DFT results

- Th₃In (Pm3̄m): DFT-r2SCAN bandwidth of hyperbolic dispersion 0.00 eV, C* 0.0, CIE 1976 lightness (L*) 88, colour coordinate a* 0.00, b* 0.0, lowest of the three principal plasma energies 4.31 eV
- hexagonal TiB₂: DFT-r2SCAN bandwidth of hyperbolic dispersion 0.00 eV, C* 5, CIE 1976 lightness (L*) 79, colour coordinate a* 0.00, b* 4.7, lowest of the three principal plasma energies 3.55 eV
- Zr₂Al₃ (Fdd2): DFT-r2SCAN bandwidth of hyperbolic dispersion 0.00 eV, C* 2, CIE 1976 lightness (L*) 76, colour coordinate a* 2, b* 1, lowest of the three principal plasma energies 2.50 eV
- MgPd₆Tl (Fm3̄m): DFT-r2SCAN bandwidth of hyperbolic dispersion 0.00 eV, C* 4, CIE 1976 lightness (L*) 84, colour coordinate a* -2, b* 4, lowest of the three principal plasma energies 4.71 eV
- DySb (Fm3̄m): DFT-r2SCAN bandwidth of hyperbolic dispersion 0.00 eV, C* 1, CIE 1976 lightness (L*) 68, colour coordinate a* 0.00, b* 1, lowest of the three principal plasma energies 2.35 eV
- YCo₂Si₂ (I4/mmm): r2SCAN+rVV10 bandwidth of hyperbolic dispersion 0.00 eV, C* 7, CIE 1976 lightness (L*) 71, colour coordinate a* 7, b* 1, lowest of the three principal plasma energies 3.46 eV
- RbRhBi3 (I4mm): r2SCAN+rVV10 bandwidth of hyperbolic dispersion 0.00 eV, C* 3, CIE 1976 lightness (L*) 76, colour coordinate a* 3, b* 1, lowest of the three principal plasma energies 2.71 eV
- Fe₃Co₇ (P4/mmm): DFT-r2SCAN bandwidth of hyperbolic dispersion 0.00 eV, C* 4, CIE 1976 lightness (L*) 76, colour coordinate a* 2, b* -3, lowest of the three principal plasma energies 6.72 eV
- Ti₃SiN₂ (P6₃/mmc): DFT-r2SCAN bandwidth of hyperbolic dispersion 0.00 eV, C* 9, CIE 1976 lightness (L*) 83.1, colour coordinate a* 1, b* 8, lowest of the three principal plasma energies 3.03 eV
- Ta3P (P42/n): DFT-r2SCAN bandwidth of hyperbolic dispersion 0.00 eV, C* 2, CIE 1976 lightness (L*) 78, colour coordinate a* 0.00, b* 2.4, lowest of the three principal plasma energies 2.19 eV
- TaNb₂Au (Cmmm): DFT-r2SCAN bandwidth of hyperbolic dispersion 0.00 eV, C* 4.8, CIE 1976 lightness (L*) 81, colour coordinate a* 3, b* 4, lowest of the three principal plasma energies 4.57 eV
- Mg2MnGa3 (Cmcm): DFT-r2SCAN bandwidth of hyperbolic dispersion 0.00 eV, C* 3, CIE 1976 lightness (L*) 83.2, colour coordinate a* -2, b* 2, lowest of the three principal plasma energies 2.73 eV
- Sr₂Nb₅O₉ (P4/mmm): r2SCAN+rVV10 bandwidth of hyperbolic dispersion 0.46 eV, C* 15, CIE 1976 lightness (L*) 65, colour coordinate a* -8, b* 12, lowest of the three principal plasma energies 1.36 eV
- Ag₅Al₃ (C2/m): DFT-r2SCAN bandwidth of hyperbolic dispersion 0.00 eV, C* 3, CIE 1976 lightness (L*) 88, colour coordinate a* -2, b* 2, lowest of the three principal plasma energies 6.38 eV
- LuFeC₂ (Amm2): DFT-r2SCAN bandwidth of hyperbolic dispersion 0.00 eV, C* 5, CIE 1976 lightness (L*) 69.7, colour coordinate a* 2, b* 5, lowest of the three principal plasma energies 2.58 eV
- Sr4Cu3Si (P-6m2): DFT-r2SCAN bandwidth of hyperbolic dispersion 0.00 eV, C* 12, CIE 1976 lightness (L*) 78, colour coordinate a* -2, b* 12, lowest of the three principal plasma energies 2.17 eV
- HoSnBi (Cmcm): r2SCAN+rVV10 bandwidth of hyperbolic dispersion 0.00 eV, C* 2, CIE 1976 lightness (L*) 78.1, colour coordinate a* 1, b* 2, lowest of the three principal plasma energies 3.08 eV
- Ta₄GeB (P4/mcc): DFT-r2SCAN bandwidth of hyperbolic dispersion 0.00 eV, C* 3, CIE 1976 lightness (L*) 78, colour coordinate a* 0.00, b* 3, lowest of the three principal plasma energies 3.04 eV
- Nd₄GeTe₃ (I4/mmm): DFT-r2SCAN bandwidth of hyperbolic dispersion 0.00 eV, C* 3, CIE 1976 lightness (L*) 61, colour coordinate a* -2, b* -1, lowest of the three principal plasma energies 2.95 eV
- Sc₅Zr₅Ga₆ (Amm2): DFT-r2SCAN bandwidth of hyperbolic dispersion 0.00 eV, C* 10, CIE 1976 lightness (L*) 78, colour coordinate a* -1, b* 10, lowest of the three principal plasma energies 1.37 eV
- Y2InGe2 (P4/mbm): DFT-r2SCAN bandwidth of hyperbolic dispersion 0.00 eV, C* 6, CIE 1976 lightness (L*) 77, colour coordinate a* 6, b* -1, lowest of the three principal plasma energies 3.43 eV
- CoRu₆Si (P4/mmm): DFT-r2SCAN bandwidth of hyperbolic dispersion 0.00 eV, C* 1, CIE 1976 lightness (L*) 87, colour coordinate a* -1, b* 1, lowest of the three principal plasma energies 3.32 eV
- SrPt6P2 (Pa-3): DFT-r2SCAN bandwidth of hyperbolic dispersion 0.00 eV, C* 4, CIE 1976 lightness (L*) 76, colour coordinate a* 3, b* 3, lowest of the three principal plasma energies 1.94 eV
- V₆SiC₃ (P2₁/m): DFT-r2SCAN bandwidth of hyperbolic dispersion 0.00 eV, C* 5, CIE 1976 lightness (L*) 79, colour coordinate a* 0.00, b* 5, lowest of the three principal plasma energies 2.24 eV